At the optB88-vdW//rev-vdW-DF2 level, H2(ads) → 2 H(ads) on Cp-covered Rh(111) (2.5 Cp nm⁻²) (1.57 nm² cell) (remark: the same calculation in rev-vdW-DF2 missed its lab check on clean surfaces' barriers; the clean surface's cell may differ in width; the top lies below the separated reactants or products) shows a ΔΔE_TS (covered − clean, each vs. gas phase) of 0.20 eV.

According to optB88-vdW//rev-vdW-DF2, the reaction MoOCl4* → MoOCl3* + Cl* on Mo(110) precovered with 5.3 Cl per nm² (1.12 nm² cell) (remark: the same calculation in rev-vdW-DF2 missed its lab check on clean surfaces' barriers; the layer rearranges into a higher form than its reference, and a lower one may exist; the clean surface's value is doubtful) has a ΔΔE_TS (covered − clean, each vs. gas phase) of 1.87 eV.

According to r²SCAN+rVV10//rev-vdW-DF2, the reaction Ru(EtCp)(dmpd)* → Ru(dmpd)* + (EtCp)* on Ru(0001) precovered with 7.5 O per nm² (1.59 nm² cell, dmpd: 2,4-dimethylpentadienyl) (remark: the same calculation in rev-vdW-DF2 missed its lab check on clean surfaces' barriers; DFT didn't follow the whole path; the clean surface's value is doubtful; it binds differently on the clean surface) has a ΔΔE_TS (covered − clean, each vs. gas phase) of 0.73 eV.

According to RPBE//rev-vdW-DF2, the reaction Ni(CO)4* → Ni(CO)3* + CO* on Al/Ni-terminated NiAl(110) precovered with 4.3 CO per nm² (0.94 nm² cell) has a ΔΔE_TS (covered − clean, each vs. gas phase) of 0.30 eV.